Computed values

crystal	system	theory	remark	result
wurtzite CdSe (P63mc) with Cl on 2.78% of the Se sites (4.9×10²⁰ cm⁻³)	periodic array of neutral dopants, at the undoped r2SCAN+rVV10 lattice, no spin-orbit coupling	DFT-r2SCAN	not checked against measurements	height of the Fermi level above the conduction band bottom 1.071 eV
AlAs (F-43m) with Se on 1.56% of the As sites (3.4×10²⁰ cm⁻³)	periodic array of neutral dopants, at the undoped r2SCAN lattice, no spin-orbit coupling	LAK on r2SCAN geometries	not checked against measurements	height of the Fermi level above the conduction band bottom 0.192 eV
In-doped MgZnO$_2$ (Pmc2₁), 12.5% In_Mg, 2.6×10²¹ cm⁻³	ordered alloy, neutral dopants in a periodic supercell, undoped r2SCAN lattice parameters, without SOC	LAK on r2SCAN geometries	not checked against measurements; the Fermi level is uncertain	height of the Fermi level above the conduction band bottom 1.389 eV
wurtzite CdSe (P63mc) with Al on 1.39% of the Cd sites (2.4×10²⁰ cm⁻³)	periodic array of neutral dopants, at the undoped r2SCAN+rVV10 lattice, no spin-orbit coupling	LAK on r2SCAN geometries	not checked against measurements	height of the Fermi level above the conduction band bottom 0.735 eV
Re-doped 2H-MoS$_2$ (P63/mmc) with 3.12% of Mo sites substituted (5.8×10²⁰ cm⁻³)	bulk layered compound, periodic impurities in the neutral charge state, lattice vectors from r2SCAN+rVV10 before doping, SOC off	TASK on r2SCAN+rVV10 geometries	not checked against measurements	Fermi energy referenced to the CBM (RBA, dopant-free host, same electron density) 0.016 eV; rigid-band DOS at E$_F$ of the host at the same n-type carrier concentration 9.6e+21 per eV per cm³
C2/m β-Ga$_2$O$_3$ with 1.67% Ti substitution on the Ga sublattice (6.3×10²⁰ dopants/cm³)	neutral dopant in a periodic supercell, site coordinated by 6 O, undoped r2SCAN lattice parameters, without SOC	LAK on r2SCAN geometries	not checked against measurements; dopant states pin the Fermi level, so the carrier count is an estimate	Fermi energy referenced to the CBM (RBA, dopant-free host, same electron density) 0.164 eV; rigid-band DOS at E$_F$ of the host at the same n-type carrier concentration 4.2e+20 per eV per cm³
α-Ga$_2$O$_3$ (R-3c) with Zr/(Zr+Ga) = 6.25% (2.6×10²¹ cm⁻³)	periodic dopants in the neutral charge state, lattice vectors of the r2SCAN-relaxed undoped host, spin-orbit effects omitted	HSE06 on r2SCAN geometries	not checked against measurements	electron Fermi energy (E$_F$ − E$_c$) with the donors replaced by host atoms and their electrons compensated by jellium 1.926 eV
Si-doped cubic BN (F-43m) with 3.12% of the B sites substituted (2.7×10²¹ cm⁻³)	periodic dopants in the neutral charge state, lattice vectors of the r2SCAN-relaxed undoped host, spin-orbit effects omitted	DFT-r2SCAN	not checked against measurements	Fermi energy referenced to the CBM (RBA, dopant-free host, same electron density) 0.741 eV; rigid-band DOS at E$_F$ of the host at the same n-type carrier concentration 5.8e+21 per eV per cm³
rhombohedral InGaZnO$_4$ (R3m) with Br substituting for 6.25% of the O (3.1×10²¹ dopants per cm³)	Ga and Zn in separate layers, periodic neutral dopants, site beside 1 Ga and 3 Zn, undoped r2SCAN lattice, site symmetry 3m, no SOC	DFT-r2SCAN	not checked against measurements; the structure may be peculiar to so small a cell	electron Fermi energy (E$_F$ − E$_c$) with the donors replaced by host atoms and their electrons compensated by jellium 1.997 eV
GaN (space group P63mc) doped with 2.7×10²¹ cm⁻³ Hf (6.25% of the Ga sublattice)	periodic dopants in the neutral charge state, lattice vectors of the r2SCAN-relaxed undoped host, spin-orbit effects omitted	TASK on r2SCAN geometries	not checked against measurements	electron Fermi energy (E$_F$ − E$_c$) with the donors replaced by host atoms and their electrons compensated by jellium 1.920 eV
MgZnO2 (Pmc21) with In on 6.25% of the Zn sites (1.3×10²¹ cm⁻³)	ordered alloy, periodic array of neutral dopants, at the undoped r2SCAN lattice, no spin-orbit coupling	HSE06 on r2SCAN geometries	not checked against measurements	height of the Fermi level above the conduction band bottom 1.033 eV
AlP (F-43m) with Se on 3.12% of the P sites (7.6×10²⁰ cm⁻³)	periodic array of neutral dopants, at the undoped r2SCAN lattice, no spin-orbit coupling	TASK on r2SCAN geometries	not checked against measurements	electron Fermi energy (E$_F$ − E$_c$) with the donors replaced by host atoms and their electrons compensated by jellium 0.376 eV
silicon-doped InSb (F-43m) with a dopant concentration of 9.0×10²⁰ atoms/cm³ (6.25% of the indium replaced)	regular array of uncharged dopant atoms, r2SCAN+rVV10-optimized cell of the undoped host, spin-orbit effects omitted	LAK on r2SCAN geometries	not checked against measurements; the Fermi level is uncertain; the sampled k-points may miss some valleys	height of the Fermi level above the conduction band bottom 1.003 eV
diamond (Fd-3m structure) in which arsenic substitutes for 0.781% of the carbon atoms (1.4×10²¹ impurities per cubic centimeter)	periodic dopants in the neutral charge state, lattice vectors of the r2SCAN-relaxed undoped host, spin-orbit effects omitted	TASK on r2SCAN geometries	not checked against measurements	electron Fermi energy (E$_F$ − E$_c$) with the donors replaced by host atoms and their electrons compensated by jellium 0.284 eV
ZnO (space group P63mc) doped with 2.6×10²¹ cm⁻³ Tl (6.25% of the Zn sublattice)	periodic dopants in the neutral charge state, lattice vectors of the r2SCAN-relaxed undoped host, spin-orbit effects omitted	LAK on r2SCAN geometries	not checked against measurements	electron Fermi energy (E$_F$ − E$_c$) with the donors replaced by host atoms and their electrons compensated by jellium 1.746 eV
rhombohedral InGaZnO$_4$ (R3m) with Ge substituting for 11.1% of the Zn (1.4×10²¹ dopants per cm³)	ordered uncharged dopants of point symmetry m, crystal with separate gallium and zinc layers, r2SCAN-optimized lattice of the undoped material, spin-orbit effects ignored	TASK on r2SCAN geometries	not checked against measurements	electron Fermi energy (E$_F$ − E$_c$) with the donors replaced by host atoms and their electrons compensated by jellium 1.814 eV